Compound, Space group, System, Method, Remark, Result, observed
CaZrB₄, P6/mmm, -, DFT-r2SCAN, -, electrical resistivity at 300 K 16.7 μΩ cm, -
Bi₂ZrO₄Cl₂, P4/mmm, -, r2SCAN+rVV10, -, min. optical phonon freq. 50 cm-1; highest Γ-point phonon frequency including LO–TO splitting 620 cm-1; total width of the hyperbolic bands 350 cm-1, -
CaMg₂Sb₂, P3̄m1, -, "r2SCAN with independent particles and HSE06's gap, where absorption reaches 1 per μm", "by direct transitions alone, 1.12 eV above the indirect gap", photon energy at which the absorption coefficient reaches 1 μm⁻¹ 2.47 eV, -
Na2BiCuCl6, R3, -, DFT-HSE06, -, calculated smallest valence-to-conduction band separation at the same k-point 3.76 eV, -
KMgRhF₆, P312, -, rev-vdW-DF2, -, density 3.33 g cm⁻³; ΔE vs. competing phases 13 meV atom⁻¹, -
rhombohedral AgBiSe2, R-3m, -, DFT-r2SCAN, -, maximum eigenvalue of the hole effective-mass tensor 0.323 m_0; energy separation to the next band at the valence band maximum 0.58 eV; conduction-band complexity factor 1.4, -
AcPtSn, P6̄2m, -, DFT-r2SCAN, -, cell volume per atom 25.8 Å3/atom, -
Mg₂Ru₂Al, I4/mmm, -, DFT-PBEsol, -, cell volume per atom 15.6 Å3/atom, -
Lu₇Pd₃, P6₃mc, treated as non-magnetic, DFT-r2SCAN, -, density 10.37 g cm⁻³; cohesion energy 4.82 eV/atom; total density of states (TDOS) at EF 1.554 per eV per atom, -
MgZn(SeCN)₄, R3, -, DFT-r2SCAN, -, static dielectric constant κ 5.4, -
Rb2CuTaS4, Fddd, -, "r2SCAN+rVV10 with independent particles and HSE06's gap, at long wavelengths", -, Δn(ω→0) in the IPA 0.191; n(0) (IPA) 2.14, -
lead iodide (PbI₂), P3̄m1, -, DD-RSH-CAM with spin-orbit coupling, -, calculated bandgap energy 2.61 eV, "PbI2 (hexagonal, P-3m1): band gap = 2.32 eV (298 K)"
chromium nitride (CrN), P6₃/mmc, -, DFT-r2SCAN, -, net spin moment 0.00 μB/atom, -
Hf2SiAsTe2, P-4m2, -, "phonons alone in r2SCAN, at 300 K", -, "electron λ_mfp (300 K, r2SCAN) 16.1 nm", -
BaBeSi, P6̄m2, -, DFT-r2SCAN, -, density 3.99 g cm⁻³; ΔE vs. competing phases 118 meV atom⁻¹; cohesion energy 3.74 eV/atom; total density of states (TDOS) at EF 0.20 per eV per atom, -
Ho₃BiO₃, C2/m, -, DFT-r2SCAN, -, density 9.70 g cm⁻³; ΔE vs. competing phases 34 meV atom⁻¹, -